Computed values

When Zn2Ga3AlO8 (space group R-3m) is calculated with SevenNet-0 (machine-learned potential), the formation energy from the elements is -2.02 eV per atom. When Ti5TaAu2 (space group P-4m2) is calculated with PET-OMat-S (machine-learned potential), the formation energy from the elements is -0.32 eV per atom.